formula & case & theory & remark & solute segregation energy from its most stable site in bulk Mo to the most favourable segregation site (negative for exothermic segregation) [eV] \\
\hline
tantalum-containing Σ = 3 (110) twist boundary in body-centred cubic Mo & with 1.19 solute atoms per square nanometre & r2SCAN & this method missed its lab check; the solute's site lies off the boundary plane & 0.06 \\